Simulation summary

According to r2SCAN, AgCrGeS3 (space group Cmcm) has a formation energy of -0.53 eV/atom.